Calculations on a surface Ru atom (bonded to 9 Ru, and to O and Ru of the adsorbate; 0.1 Å above the adsorbate-free surface's top heavy atom) beside the adsorbed product of the step RuO4 → RuO3* + O* on bare Ru(0001) (coverage 0.99 per nm²) with r2SCAN on r2SCAN+rVV10 geometries (remark: the product may have lower forms) yield a ground-state partial charge on Ru from Bader analysis of 0.17 e and a Bader charge on Ru in the core-hole state, including the charge of the hole of -0.14 e.